First-principles data

r2SCAN predicts that orthorhombic ReRh [#51] has a ΔH_f of -0.18 eV/atom.
r2SCAN gives rhombohedral Nb3C2 [#167] a ΔH_f of -0.61 eV/atom.